First-principles data

| Formula | Case | Functional | Remark | E_a (from the adsorbed state) [eV] | E_TS relative to the separated reactants [eV] | Back-reaction barrier from the surface-bound products [eV] |
|---|---|---|---|---|---|---|
| (101)-oriented alpha-cristobalite SiO2 with a silanol number of 4.9 OH/nm2 (all single silanols) | reaction O-W(NtBu)2(NMe2)* + H2S → O-W(NtBu)2(SH)* + HNMe2 (co-reactant's ligand exchange; following O-H* + W(NtBu)2(NMe2)2 → O-W(NtBu)2(NMe2)* + HNMe2; the grafted W is bonded to one O of the surface), periodic cell with a 1.63 nm² cross section | HSE06-D3(BJ)//r2SCAN+rVV10 | r2SCAN+rVV10 missed its lab check on barriers; a lower path may exist | 1.18 | 0.63 | 1.45 |